formula  case  theory  remark  result
β-Si3N4(0001) surface with 6.0 NH2 and 6.0 NH groups per nm²  Cl atom (in Cl5Si2; bonded to Si; one of 5 alike) of the adsorbed product of the step N-H* + Si2Cl6 → N-Si(SiCl3)Cl2* + HCl (SiCl3 = trichlorosilyl), coverage 0.67 × 10¹⁴ cm⁻²  HSE06 ΔSCF on r2SCAN+rVV10 geometries  not checked against measurements; the product may have lower forms  core-level Cl 2p3/2 binding-energy shift (relative to Cl bonded to Si in gaseous Si2Cl6) -1.73 eV
gas-phase dissociative ionization e⁻ + SiHMeCl → SiMeCl⁺ + H + 2 e⁻  -  B2GP-PLYP-D3(BJ)//ωB97X-D3(BJ)  not checked against measurements  thermochemical threshold energy at 0 K 10.89 eV
electron-impact ion-pair formation from gas-phase GaCl2Br giving GaCl2⁺ and Br⁻  -  PBE0-D3(BJ)//ωB97X-D3(BJ)  not checked against measurements  thermochemical threshold energy at 0 K 8.43 eV
InMe3 adsorbed on Si(100)-(2×1), with one OH and one H on each dimer, and every OH on the same side of the row  coverage 0.85 per nm², intact  rev-vdW-DF2//r2SCAN+rVV10  not checked against measurements  adsorption energy (negative if bound) -0.76 eV
Ca-substituted Pbca ZrO2 (antipolar orthorhombic), Ca/(all cations) = 3.12%, compensating O vacancy site fraction = 1.56%  Zr31CaO63 SQS supercell, one configuration, matched to the polar phase's (111) plane at +3% biaxial strain, own lowest-energy orientation  HSE06 on r2SCAN+rVV10 geometries  not checked against measurements  energy relative to the polar Pca21 film 13.3 meV per formula unit
α-quartz SiO2  N_O-P_Si, q = +1, point group C1  r²SCAN  -  mean distance from P to 3 O neighbours (for the defect's P) 1.536 Å; bond length N-P (at the defect) 1.613 Å; net spin moment 1 μB
non-crystalline Ga2O3  Ga atom (bonded to 5 O; 3.75 Å from the defect) at interstitial H (charge -1; as H on metal; nearest metals Ga at 1.6 Å, Ga at 2.1 Å, Ga at 2.8 Å, Ga at 2.8 Å and Ga at 3.5 Å)  r²SCAN  such values missed their lab check; a learned potential made the glass; usually not the lowest form at this charge  quadrupole coupling C_Q of ⁷¹Ga 13.4 MHz; field-gradient asymmetry η 0.50
V_O defect in amorphous Ga-Zn oxide, Ga/Zn = 2/1  structure 6, 168 atoms per cell  DD-PBE0 + transition-state theory with r2SCAN prefactors  a learned potential made the glass; not checked against measurements; the highest saddle's energy is only estimated  log10 of the defect's diffusivity in cm²/s (charge +2, at 100 °C) -17.9; log10 of the defect's diffusivity in cm²/s (charge +2, at 200 °C) -14.5; log10 of the defect's diffusivity in cm²/s (charge +2, at 300 °C) -12.3; log10 of the defect's diffusivity in cm²/s (charge +2, at 400 °C) -10.7